Calculated properties

When cubic rubidium hexafluorogermanate is calculated with r²SCAN, the phonon cutoff frequency is 632 cm⁻¹, the highest zone-center longitudinal optical phonon frequency is 632 cm⁻¹, the phonon band centre is 258 cm⁻¹, the equivalent Debye temperature for the first phonon frequency moment is 495 K, the width of the largest phonon bandgap is 105 cm⁻¹ and the vibrational energy at 0 K is 48.0 meV/atom.
When Hf2Ru3Sb2 (space group R3m) is calculated with r²SCAN, the phonon cutoff frequency is 260 cm⁻¹, the highest zone-center longitudinal optical phonon frequency is 260 cm⁻¹, the phonon band centre is 161 cm⁻¹, the equivalent Debye temperature for the first phonon frequency moment is 309 K, the width of the largest phonon bandgap is 0 cm⁻¹ and the vibrational energy at 0 K is 30.0 meV/atom.
We ran r²SCAN on Mg2ZnTeO6 (space group R3) and found that its phonon cutoff frequency is 749 cm⁻¹, its highest zone-center longitudinal optical phonon frequency is 749 cm⁻¹, its phonon band centre is 391 cm⁻¹, its equivalent Debye temperature for the first phonon frequency moment is 749 K, its width of the largest phonon bandgap is 24 cm⁻¹ and its vibrational energy at 0 K is 72.7 meV/atom.
When germanium phosphide (space group R-3m) is calculated with r²SCAN+rVV10 (remark: may be too low, without LO-TO splitting), the phonon cutoff frequency is 397 cm⁻¹.
Experimentally, Ga2S3 (γ, F-43m) has a zone-centre LO phonon of 10.8 THz (298 K, infrared reflectivity). We ran r²SCAN on hexagonal gallium(III) sulfide and found that its phonon cutoff frequency is 427 cm⁻¹, its highest zone-center longitudinal optical phonon frequency is 427 cm⁻¹, its phonon band centre is 229 cm⁻¹, its equivalent Debye temperature for the first phonon frequency moment is 439 K, its width of the largest phonon bandgap is 52 cm⁻¹ and its vibrational energy at 0 K is 42.6 meV/atom.
When Ba2ScRuO6 (space group Fm-3m) is calculated with r²SCAN, the phonon cutoff frequency is 762 cm⁻¹, the phonon band centre is 310 cm⁻¹, the equivalent Debye temperature for the first phonon frequency moment is 594 K, the width of the largest phonon bandgap is 116 cm⁻¹, the vibrational energy at 0 K is 57.6 meV/atom and the cV(298 K) is 0.392 J/g·K.
When CaB4O6F2 (space group P-1) is calculated with r²SCAN, the phonon cutoff frequency is 1535 cm⁻¹, the highest zone-center longitudinal optical phonon frequency is 1528 cm⁻¹, the phonon band centre is 617 cm⁻¹, the equivalent Debye temperature for the first phonon frequency moment is 1184 K, the width of the largest phonon bandgap is 111 cm⁻¹ and the vibrational energy at 0 K is 114.8 meV/atom.
When CaLaGaO4 (space group Pnma) is calculated with r²SCAN, the phonon cutoff frequency is 709 cm⁻¹, the highest zone-center longitudinal optical phonon frequency is 709 cm⁻¹, the phonon band centre is 315 cm⁻¹, the equivalent Debye temperature for the first phonon frequency moment is 604 K, the width of the largest phonon bandgap is 15 cm⁻¹ and the vibrational energy at 0 K is 58.5 meV/atom.
We ran r²SCAN on KSmP2S6 (space group P21) and found that its phonon cutoff frequency is 674 cm⁻¹, its highest zone-center longitudinal optical phonon frequency is 674 cm⁻¹, its phonon band centre is 248 cm⁻¹, its equivalent Debye temperature for the first phonon frequency moment is 475 K, its width of the largest phonon bandgap is 85 cm⁻¹ and its vibrational energy at 0 K is 46.0 meV/atom.
When Sr2Cu2CoO2Se2 (space group I4/mmm) is calculated with r²SCAN, the phonon cutoff frequency is 590 cm⁻¹, the highest zone-center longitudinal optical phonon frequency is 517 cm⁻¹, the phonon band centre is 177 cm⁻¹, the equivalent Debye temperature for the first phonon frequency moment is 340 K, the width of the largest phonon bandgap is 0 cm⁻¹ and the vibrational energy at 0 K is 32.9 meV/atom.
We ran r²SCAN+rVV10 on TlYSe2 (space group R-3m) and found that its phonon cutoff frequency is 232 cm⁻¹, its highest zone-center longitudinal optical phonon frequency is 232 cm⁻¹, its phonon band centre is 110 cm⁻¹, its equivalent Debye temperature for the first phonon frequency moment is 211 K, its width of the largest phonon bandgap is 0 cm⁻¹ and its vibrational energy at 0 K is 20.5 meV/atom.
We ran r²SCAN+rVV10 on PdO2 (space group P63mc) and found that its phonon cutoff frequency is 639 cm⁻¹, its highest zone-center longitudinal optical phonon frequency is 639 cm⁻¹, its phonon band centre is 424 cm⁻¹, its equivalent Debye temperature for the first phonon frequency moment is 814 K, its width of the largest phonon bandgap is 73 cm⁻¹ and its vibrational energy at 0 K is 78.9 meV/atom.